{"compound": "Ge-Ge bond cleavage by F⁻ in the germanium cluster model GeH2(GeH3)-GeH3 in water", "system": "no further explicit waters, etchant at 1 mol/L, direct path with no adduct", "method": "ωB97M-V/SMD//B3LYP-D4", "remark": "this method missed its lab check; no saddle was found, so a constrained structure stands in for it; with so few waters the separated reactants lie too high, so the etchant seems too reactive", "Gibbs energy of the transition state relative to the separated reactants (Ge-F forms and Ge-Ge breaks, 25 °C) [kJ/mol]": 59.2}